First-principles data

| compound | space group | functional | remark | E(α = 1 μm⁻¹) [eV] |
|---|---|---|---|---|
| YGaS$_2$ | R3m | r2SCAN with independent particles and HSE06's gap, where absorption reaches 1 per μm | by direct transitions alone, 1.10 eV above the indirect gap | 2.90 |